Calculated properties

GAM predicts that Sr<sub>3</sub>CoC<sub>3</sub>N<sub>3</sub>(0001) surface (P6<sub>3</sub>/m) (5.3 Å film) has an E<sub>vac</sub> − E<sub>CBM</sub> of 2.13 eV. BEEF-vdW gives a 2D form of UO<sub>2</sub>F<sub>2</sub> an E<sub>vac</sub> − E<sub>CBM</sub> of 6.98 eV. r²SCAN+D3(BJ) predicts that a 2D form of ordered InSe<sub>0.5</sub>S<sub>0.5</sub> (P6<sub>3</sub>mc) (1 layer) (remark: doubtful) has an E<sub>vac</sub> − E<sub>CBM</sub> of 4.38 eV. DFT-PBEsol gives SrZrPI(11-20) surface (R3m) (8.1 Å film) an E<sub>vac</sub> − E<sub>CBM</sub> of 2.32 eV. DFT-PBEsol predicts that K<sub>3</sub>VO<sub>4</sub>(100) surface (I-42m) (8.3 Å film) has an E<sub>vac</sub> − E<sub>CBM</sub> of 2.24 eV. vdW-DF3-opt1 predicts that a (001) slab of triclinic InSeO₃F (P-1, #2) (film thickness 19.6 Å) has an E<sub>vac</sub> − E<sub>CBM</sub> of 4.26 eV. TASK predicts that AlNbO<sub>4</sub>(010) surface (P2<sub>1</sub>2<sub>1</sub>2) (9.9 Å film) has an E<sub>vac</sub> − E<sub>CBM</sub> of 3.30 eV. DFT-r2SCAN predicts that GaTaO<sub>4</sub>(100) surface (Pna2<sub>1</sub>) (8.4 Å film) has an E<sub>vac</sub> − E<sub>CBM</sub> of 4.37 eV.